α-strontium aluminate; DFT-r2SCAN; dν/dP of the highest-wavenumber mode: 5.3 cm-1/GPa; Grueneisen coefficient of the highest-lying vibrational mode: 0.50; lowest mode Grüneisen parameter γ_i, excluding modes below 50 cm-1: 0.16; modulus of volume elasticity: 85 GPa
BaAg₂GeSe₂S₂ in C2; r2SCAN+rVV10 (remark: without LO-TO splitting); highest Γ-point phonon frequency: 385 1/cm
BaSrMgSi₂O₇ in P2₁, T/K = 300; DFT-r2SCAN; cutoff frequency for 50% of the phonon heat transport in 100 nm grains: 60 1/cm; cutoff frequency for 90% of the phonon heat transport in 100 nm grains: 383 1/cm
rhombohedral strontium uranate; DFT-HSE06; high-frequency dielectric constant: 4.88; n: 2.21; refractive index anisotropy (Δn): 0.208; optical reflectivity at photon energies below E_g: 0.142; high-frequency polarizability α_∞: 11.1 Å³ per formula unit
galena (PbS) in Fm-3m, holes; HSE06 + SOC; S (300 K, doping 1e+18 cm⁻³): 309 μV K⁻¹; S (300 K, doping 1e+19 cm⁻³): 140 μV K⁻¹; S (300 K, doping 1e+20 cm⁻³): 52 μV K⁻¹
Ca₄GeS₅ in I4; DFT-r2SCAN (remark: signs depend on the cell's orientation); SHG tensor component d33: 20.3 pm/V; SHG tensor component d31: 5.11 pm/V
Ba₃B₂S₆ in C2/c; DFT-HSE06; high-frequency dielectric constant: 4.08; n: 2.02; refractive index anisotropy (Δn): 0.147; optical reflectivity at photon energies below E_g: 0.114; high-frequency polarizability α_∞: 34.9 Å³ per formula unit
YAl₃N₄ in Cm; DFT-r2SCAN; low-frequency dielectric constant: 10